Relaxed structures from a DFT study of these cases:
- Sb in place of one Si atom 0.4 Å below the Sc-terminated ScSi(010) surface; axes c < a < b
- Sb in place of one Si atom 2.1 Å below the Sc-terminated ScSi(010) surface; axes c < a < b
- Sb in place of one Si atom 5.4 Å below the Sc-terminated ScSi(010) surface; axes c < a < b

They can include metastable forms, forms that only their symmetry keeps from distorting, and reference structures, such as a clean host or a free molecule. Many lattices were held, and may come from another functional. Learned potentials proposed many of the starting structures, and made any amorphous part.

A slab (1 Sb, 24 Sc and 23 Si atoms), relaxed in rev-vdW-DF2 with the first 16 atoms held:
48
Lattice="7.9506 0 0 -3.9753 7.3165 0 0 0 26.1" pbc="T T F"
Sc 1.988 2.744 5.5
Sc 5.963 2.744 5.5
Sc -1.988 6.402 5.5
Sc 1.988 6.402 5.5
Si 0 0.915 6.062
Si 3.975 0.915 6.062
Si 0 4.573 6.062
Si 3.975 4.573 6.062
Si 0 2.744 7.682
Si 3.975 2.744 7.682
Si 0 6.402 7.682
Si 3.975 6.402 7.682
Sc 1.988 0.915 8.244
Sc 5.963 0.915 8.244
Sc -1.988 4.573 8.244
Sc 1.988 4.573 8.244
Sc -0.002 2.744 10.431
Sc 3.974 2.741 10.431
Sc -0.002 6.401 10.429
Sc 3.973 6.401 10.432
Si 1.985 0.915 10.996
Si 5.962 0.915 10.996
Si -1.991 4.571 10.996
Si 1.986 4.571 10.996
Si 1.985 2.743 12.607
Si 5.961 2.743 12.607
Si -1.994 6.4 12.609
Si 1.989 6.401 12.61
Sc -0.002 0.919 13.192
Sc 3.973 0.894 13.176
Sc -0.002 4.592 13.176
Sc 3.973 4.566 13.192
Sc 1.985 2.741 15.36
Sc 5.96 2.742 15.36
Sc -2.015 6.4 15.365
Sc 2.01 6.4 15.365
Si 3.972 0.897 15.929
Si -0.003 4.587 15.929
Si -0.003 0.908 15.965
Si 3.972 4.574 15.965
Si 3.972 2.683 17.566
Si -0.003 2.799 17.564
Si -0.003 6.4 17.562
Sc 1.903 0.873 18.077
Sc 6.041 0.874 18.077
Sc -2.072 4.608 18.077
Sc 2.065 4.608 18.077
Sb 3.971 6.397 19.388

A slab (1 Sb, 24 Sc and 23 Si atoms), relaxed in rev-vdW-DF2 with the first 16 atoms held:
48
Lattice="7.9506 0 0 -3.9753 7.3165 0 0 0 26.1" pbc="T T F"
Sc 1.988 2.744 5.5
Sc 5.963 2.744 5.5
Sc -1.988 6.402 5.5
Sc 1.988 6.402 5.5
Si 0 0.915 6.062
Si 3.975 0.915 6.062
Si 0 4.573 6.062
Si 3.975 4.573 6.062
Si 0 2.744 7.682
Si 3.975 2.744 7.682
Si 0 6.402 7.682
Si 3.975 6.402 7.682
Sc 1.988 0.915 8.244
Sc 5.963 0.915 8.244
Sc -1.988 4.573 8.244
Sc 1.988 4.573 8.244
Sc -0.001 2.736 10.429
Sc 3.974 2.74 10.425
Sc -0.001 6.411 10.429
Sc 3.974 6.407 10.425
Si 1.987 0.915 11.005
Si 5.962 0.915 11.005
Si -1.974 4.574 10.991
Si 1.971 4.573 10.991
Si 1.978 2.742 12.616
Si 5.971 2.742 12.616
Si -1.98 6.406 12.616
Si 1.978 6.406 12.616
Sc 3.974 4.573 13.039
Sc -0.001 0.909 13.209
Sc 3.974 0.922 13.209
Sc -0.001 4.574 13.187
Sc 1.913 2.676 15.391
Sc 6.035 2.676 15.391
Sc -1.914 6.476 15.391
Sc 1.911 6.475 15.391
Sb 3.975 4.578 15.816
Si -0.001 4.575 15.944
Si -0.001 0.867 16.01
Si 3.974 0.969 16.011
Si -0.002 2.751 17.633
Si -0.002 6.4 17.632
Si 3.974 2.693 17.869
Si 3.974 6.46 17.864
Sc -1.978 4.576 18.05
Sc 1.975 4.576 18.049
Sc 1.987 0.918 18.081
Sc 5.96 0.917 18.081

A slab (1 Sb, 24 Sc and 23 Si atoms), relaxed in rev-vdW-DF2 with the first 16 atoms held:
48
Lattice="7.9506 0 0 -3.9753 7.3165 0 0 0 26.1" pbc="T T F"
Sc 1.988 2.744 5.5
Sc 5.963 2.744 5.5
Sc -1.988 6.402 5.5
Sc 1.988 6.402 5.5
Si 0 0.915 6.062
Si 3.975 0.915 6.062
Si 0 4.573 6.062
Si 3.975 4.573 6.062
Si 0 2.744 7.682
Si 3.975 2.744 7.682
Si 0 6.402 7.682
Si 3.975 6.402 7.682
Sc 1.988 0.915 8.244
Sc 5.963 0.915 8.244
Sc -1.988 4.573 8.244
Sc 1.988 4.573 8.244
Sc -0.002 2.744 10.438
Sc 3.974 2.744 10.438
Sc -0.002 6.402 10.433
Sc 3.974 6.402 10.433
Si 1.986 0.843 10.915
Si 1.986 4.645 10.915
Si 5.961 0.92 11.029
Si -1.989 4.567 11.029
Si -1.99 6.434 12.623
Si 1.985 6.369 12.623
Si 5.961 2.744 12.657
Sb 1.986 2.744 12.793
Sc -0.074 0.848 13.246
Sc 4.045 0.848 13.246
Sc -0.074 4.64 13.246
Sc 4.045 4.64 13.246
Sc 5.959 2.744 15.44
Sc -1.991 6.407 15.429
Sc 1.984 6.397 15.429
Sc 1.984 2.744 15.584
Si -0.011 0.914 16
Si 3.978 0.913 15.999
Si -0.011 4.574 16
Si 3.978 4.575 16
Si -0.018 2.744 17.688
Si 3.985 2.744 17.688
Si -0.004 6.403 17.673
Si 3.971 6.403 17.673
Sc 1.984 0.911 18.087
Sc 5.959 0.907 18.08
Sc -1.992 4.583 18.08
Sc 1.984 4.579 18.087
